First-principles data

## LaTaN<sub>2</sub>O in #69, started as C2/m
MACE-MPA-0 (machine-learned potential) results
V/N: 13.3 Å³ per atom

## Ga3AlSe2S2 in P3m1
rev-vdW-DF2 results
remark: without LO-TO splitting
highest optical phonon frequency at Γ: 425 cm-1

## Mg4Pd3In in P4/mmm, -1.2% uniaxial strain along [001]
PBEsol results
computed band gap: 0.00 eV

## rubidium beryllium arsenide (RbBe<sub>4</sub>As<sub>3</sub>) in #123
AM05 results
hole effective mass (harmonic mean over directions): 0.246 m_0

## Ta<sub>4</sub>Ni intermetallic in #87
BEEF-vdW results
DOS within ~0.2 eV of E<sub>F</sub>: 1.106 states/eV per atom

## CuSnAgIn in Pmm2
PBEsol results
V/N: 19.9 Å³ per atom

## tantalum iron sulfide (TaFe<sub>2</sub>S<sub>4</sub>) in #8, on the lattice of VFe2S4
vdW-DF-C09 results
remark: doubtful: the cells may be in different spin or electronic states, so their differences needn't come from the stated change
DOS within ~0.2 eV of E<sub>F</sub>: 0.574 states/eV per atom

## bismuth ruthenium iron oxide (Bi<sub>2</sub>RuFeO<sub>6</sub>) in #12
MACE-MPA-0 (machine-learned potential) results
Hill shear modulus: 36.63 GPa
Young's modulus E in the Hill approximation: 98.56 GPa
ν<sub>H</sub>: 0.345
longitudinal wave velocity of the polycrystalline aggregate: 4.265 km/s
S-wave velocity of the polycrystalline material: 2.073 km/s
Debye temperature from elastic constants: 294.4 K

## gold lead antimonide (Au<sub>8</sub>Pb<sub>2</sub>Sb) in #12
r2SCAN results
DOS within ~0.4 eV of E<sub>F</sub>: 0.330 states/eV per atom

## Ag<sub>2</sub>Cu<sub>7</sub> intermetallic in #162
SevenNet-l3i5 (machine-learned potential) results
Hill shear modulus: 32.09 GPa
Young's modulus E in the Hill approximation: 89.08 GPa
elastic modulus C<sub>11</sub>: 194.9 GPa
elastic modulus C<sub>12</sub>: 116.8 GPa
elastic modulus C<sub>13</sub>: 92.54 GPa
elastic modulus C<sub>33</sub>: 201.1 GPa

## C<sub>6</sub>H<sub>10</sub>Cl<sub>4</sub>N<sub>4</sub>Pt in #2
r2SCAN+rVV10 results
electron band mass: 2.58 m_0

## barium cobalt hydride (BaCo<sub>2</sub>H<sub>6</sub>) in #191
PBEsol results
reflectance (589 nm): 18.73 %
index of refraction at 589 nm: 1.280
optical extinction coefficient at a wavelength of 589 nm: 1.050
index of refraction at 193 nm: 1.946
optical extinction coefficient at a wavelength of 193 nm: 1.226